{"formula": "InGaZnO4 (amorphous, low density, 5.53 g/cm³)", "case": "In atom (bonded to 6 O; 3.98 Å from the defect) at an O vacancy holding one H (charge -1; as H on metal; the missing O was bonded to 4 In; nearest metals In at 1.9 Å, In at 2.0 Å, In at 2.5 Å, In at 2.7 Å and Ga at 3.6 Å)", "xc": "r2SCAN meta-GGA", "remark": "not checked against measurements; a learned potential made the glass; metals trap two of the electrons, and in HSE06 such forms are almost never as stable as charge +1; includes a lasting rearrangement of the glass; without the cell's charged background, about 0.2 eV higher per unit of positive charge; with the core hole its sign may differ", "initial-state chemical shift of the In 1s binding energy from its mean in the defect-free film [eV]": 0.13, "initial-state In 1s core-level shift (CLS) from the same atom's binding energy in the pristine structure [eV]": -0.06}